Compound; Space group; Theory; Remark; Result
Co6PdPtTi8; P2/m, #10; r²SCAN; doubtful; formation energy referenced to the R-3m phases of Ti4Co3Pt and Ti4Co3Pd 1.945 meV/atom
CaGaInLa; F-43m, #216; MVS; -; "electronic DOS in a window of about ±0.2 eV centered on the Fermi energy 0.573 states/eV per atom; Fermi-surface average of v_F 5.679 10⁵ m/s"